{"formula": "O-covered HfN(100) surface with Hf/N termination (atomic O adlayer)", "case": "A = 1.03 nm²", "xc": "harmonic free energies on r2SCAN+rVV10//rev-vdW-DF2", "remark": "not checked against measurements; rough, and ignores reactions; a lower bound, as no denser layer was counted", "coverage in equilibrium with 10 Pa of O₂ at 200 °C [per nm²]": 6.8, "coverage in equilibrium with 10 Pa of O₂ at 300 °C [per nm²]": 6.8, "coverage in equilibrium with 10 Pa of O₂ at 400 °C [per nm²]": 6.8}
{"formula": "layer of adsorbed H atoms on Si-terminated ZrSi₂(021) (c < a < b setting)", "case": "A = 0.92 nm²", "xc": "harmonic free energies on RPBE//rev-vdW-DF2", "remark": "not checked against measurements; rough, and ignores reactions", "coverage in equilibrium with 10 Pa of H₂ at 200 °C [per nm²]": 0.0, "coverage in equilibrium with 10 Pa of H₂ at 300 °C [per nm²]": 0.0, "coverage in equilibrium with 10 Pa of H₂ at 400 °C [per nm²]": 0.0}
{"formula": "CO adsorbate layer on the mixed Ni–Si termination of NiSi(010) (axis convention b < a < c)", "case": "A = 1.16 nm²", "xc": "harmonic free energies on rev-vdW-DF2", "remark": "not checked against measurements; rough, and ignores reactions", "coverage in equilibrium with 10 Pa of CO at 200 °C [per nm²]": 6.9, "coverage in equilibrium with 10 Pa of CO at 300 °C [per nm²]": 0.0, "coverage in equilibrium with 10 Pa of CO at 400 °C [per nm²]": 0.0}
{"formula": "NH₃ adsorbed on Co(0001)", "case": "A = 0.85 nm²", "xc": "harmonic free energies on rev-vdW-DF2", "remark": "not checked against measurements; rough, and ignores reactions", "coverage in equilibrium with 10 Pa of NH₃ at 200 °C [per nm²]": 0.0, "coverage in equilibrium with 10 Pa of NH₃ at 300 °C [per nm²]": 0.0, "coverage in equilibrium with 10 Pa of NH₃ at 400 °C [per nm²]": 0.0}
{"formula": "an adlayer of atomic I on Mo/Si-terminated tetragonal MoSi2(110)", "case": "1.25 nm² cell", "xc": "harmonic free energies on RPBE//rev-vdW-DF2", "remark": "not checked against measurements; rough, and ignores reactions", "coverage in equilibrium with 10 Pa of I2 at 200 °C [per nm²]": 5.6, "coverage in equilibrium with 10 Pa of I2 at 300 °C [per nm²]": 5.6, "coverage in equilibrium with 10 Pa of I2 at 400 °C [per nm²]": 5.6}
{"formula": "PF₃ adsorbed on Ru(0001)", "case": "A = 1.02 nm²", "xc": "harmonic free energies on r2SCAN+rVV10//rev-vdW-DF2", "remark": "rough, and ignores reactions", "coverage in equilibrium with 10 Pa of PF₃ at 200 °C [per nm²]": 4.9, "coverage in equilibrium with 10 Pa of PF₃ at 300 °C [per nm²]": 3.9, "coverage in equilibrium with 10 Pa of PF₃ at 400 °C [per nm²]": 3.9}
{"formula": "an adlayer of PF3 on Al-terminated RuAl(100)", "case": "1.07 nm² cell", "xc": "harmonic free energies on rev-vdW-DF2", "remark": "not checked against measurements; rough, and ignores reactions; a lower bound, as no denser layer was counted", "coverage in equilibrium with 10 Pa of PF₃ at 200 °C [per nm²]": 2.8}
{"formula": "an adlayer of atomic Cl on Sc/Si-terminated ScSi(010) (axes c < a < b)", "case": "1.16 nm² cell", "xc": "harmonic free energies on RPBE//rev-vdW-DF2", "remark": "not checked against measurements; rough, and ignores reactions", "coverage in equilibrium with 10 Pa of Cl₂ at 400 °C [per nm²]": 6.9}